Computed values

substitutional Pd at a site 2.1 Å below the Cu(111) surface by RPBE on rescaled rev-vdW-DF2 geometries (remark: the same calculation in rev-vdW-DF2 missed its lab check on pure metals) -> Pd_Cu defect formation energy with chemical potentials from solid Pd and solid Cu -0.38 eV, seg. energy (ref. like site at depth 4.1 Å, negative favors this site) 0.07 eV
β-Si$_3$N$_4$ (10-10) surface without adsorbates, surface Si atom (bonded to 3 N; 0.2 Å below the adsorbate-free surface's top heavy atom) beside reacted BCl3 (split into BCl2 (on N) and Cl (on Si)), adsorbate coverage of 0.76 per nm² by HSE06 ΔSCF on r2SCAN+rVV10 geometries (remark: its lab check passed, but had no case like this; other products may be lower) -> Si 2p3/2 core-level binding energy (CLBE, from the surface's pre-adsorption vacuum level, aligned to one measured peak) 108.56 eV, E$_B$(Si 2p3/2) − E$_B$(substrate Si 2p3/2) 1.12 eV
Si$_2$H$_6$ adsorbed on Rh(211) with an Cl precoverage of 5.6 nm⁻², slab area 1.07 × 10⁻¹⁴ cm² per cell by r2SCAN+rVV10//rev-vdW-DF2 (remark: the same calculation in rev-vdW-DF2 missed its lab check on clean surfaces; an adsorbed state may be short-lived; only a state on top of the layer, and a chemisorbed one may have been missed; it may split as it lands; the slab's lower magnetic state isn't used) -> E$_{ad}$ (negative = bound) -0.36 eV
MoF$_6$/bixbyite-Y$_2$O$_3$(111) (clean surface), adsorbed as the whole molecule, 0.52 per square nanometre by RPBE-D3//r2SCAN+rVV10 (remark: not checked against measurements; at best metastable, as a reacted form is lower in r2SCAN+rVV10) -> energy of adsorption, negative when adsorption is favorable -2.64 eV
(111) face of germanium capped with hydrogen atoms, reaction GeH4(g) + H* → GeH3* + H2(g) (exchange with a surface group; the molecule's Ge atom gives one of its own H atoms to the leaving group, and takes the surface's) at a surface Ge atom, slab model with a 1.25 nm² lateral cell by transition-state theory on r2SCAN+rVV10 (remark: not checked against measurements) -> log10 of the number of barrier crossings per second per free site from the gas at 1 Torr, 300 °C -11.9, log10 of the number of barrier crossings per second per free site from the gas at 1 Torr, 400 °C -9.4, log10 of the number of barrier crossings per second per free site from the gas at 1 Torr, 500 °C -7.4
amorphous indium gallium zinc oxide with an atomic ratio of In:Ga:Zn = 3:1:2, O atom (bonded to 2 In and 2 Zn; to 3 In and 1 Zn without the defect; 2.53 Å from the defect) at an O vacancy with one H 3.3 Å away (charge -1; as H on metal; the missing O was bonded to 3 In and 1 Zn; the metals nearest to the vacant site are In at 1.7 Å, In at 2.1 Å, In at 2.5 Å, In at 2.7 Å and Zn at 3.7 Å) by r²SCAN (remark: not checked against measurements; a learned potential made the glass; it may ionize in a larger cell; metals trap two of the electrons, and in HSE06 such forms are almost never as stable as charge +1; without the cell's charged background, about 0.2 eV higher per unit of positive charge; with the core hole its sign may differ) -> initial-state contribution to the O 1s binding energy shift from the average over O atoms in the defect-free film -0.55 eV, O 1s binding energy shift in the initial-state approximation, relative to the same atom without the defect -0.01 eV
2×1-reconstructed Si(001) with all other surface sites terminated by H, reaction GeCl3* + H* → GeCl2* + HCl(g) (elimination from an adsorbed fragment; the group's Cl leaves with the other site's H) at the two atoms of one dimer (Si-GeCl3 and Si-H), simulation box cross-sectional area: 2.36 nm2 by HSE06-D3(BJ)//r2SCAN+rVV10 with a CCSD(T) cluster correction (remark: not checked against measurements; the path's product lies well above the lowest; the saddle may be that of another motion) -> backward activation energy from the adsorbed product complex 0.05 eV
NbC (Fm-3m), Sb on Nb's site by r²SCAN -> q$_{Bader}$(Sb) 1.78 e, Sb magnetic moment 0 Bohr magnetons, relaxation volume 4.8 Å³, minimum Sb-C distance 2.25 angstrom